1. beta-GaS: HSE calculated band gap 2.3 eV; vs expt.: band gap = 2.5 eV
2. WSSe, two-dimensional (2D) nanosheet, -0.8% biaxial strain in its plane: GFN1-xTB (tight binding) (remark: without LO-TO splitting) highest zone-center phonon 426 cm⁻¹